Computed values

Q: What does HSE06 hybrid DFT give for RbAu₂Br₇ in C2/c?
A: The calculated least direct gap is 1.65 eV.

Task: estimate the r2SCAN meta-GGA result for ordered SmMg₅.₅Zn₁.₅ in P4/mmm.
Answer: volume 22 Å³/atom

Task: estimate the HSEsol result for Sr₃AsN in Pnma.
Answer: volume 26 Å³/atom

Q: What does r2SCAN+U give for CrTiCl₃F₃ in C2/c?
A: The density is 2.50 g/cm³.

Q: What does HSE06 hybrid DFT give for Tl₂P₂S₆ in Immm?
A: The calculated band gap is 2.6 eV.

Q: What does r2SCAN+rVV10 give for BaZnS₂ in P3m1?
A: The net moment is 0.0 μB/atom.

Q: What does r2SCAN meta-GGA give for Na₃Tl₄Bi₃ in Cmmm?
A: The energy of formation is -0.2 eV/atom.

Q: What does r2SCAN meta-GGA give for NiMnS4 in P21/c (remark: the magnetic order is undecided)?
A: The net moment is 0.5 μB/atom.

Q: What does r2SCAN meta-GGA give for LiTiOF3 in P1 (metal: Li, role: cathode)?
A: The mean voltage with Li down to 1.5 V is 1.93 V, the capacity for Li down to 1.5 V is 419 mAh/g and the change of volume with Li down to 1.5 V is -13 %.

Q: What does r2SCAN+rVV10 give for NaMgVO₄ in R3̄?
A: The bulk modulus is 75 GPa.

Task: estimate the r2SCAN meta-GGA result for Lu₂FeGa₈ in P4/mmm.
Answer: volume 17 Å³/atom

Q: What does r2SCAN meta-GGA give for Tl₄Ag₂Se₃ in C2/m?
A: The volume is 28 Å³/atom.

Q: What does r2SCAN meta-GGA give for CuHgSCl in P2/m?
A: The net moment is 0.0 μB/atom.

Q: What does PBEsol+DMFT at 1200 K, paramagnetic give for Na₃CrO₄ in I4̄2m (double counting: following, kelvin: 1200)?
A: The paramagnet's gap by DMFT is 0.0 eV, the mass enhancement by DMFT is 1.7, the electronic heat capacity coefficient γ by DMFT, per formula unit is 57.4 mJ/(mol K²), the paramagnet's largest lasting local moment along one axis by DMFT is 1.0 μB and the largest instantaneous local moment along one axis by DMFT is 1.78 μB.

Task: estimate the HSE06 hybrid DFT result for Cs2AuCl4 in Cmmm.
Answer: calculated band gap 0.9 eV

Q: What does r2SCAN meta-GGA give for Pr2NiPtO6 in P21/c?
A: The density is 8.53 g/cm³ and the energy above competing phases is -21 meV/atom.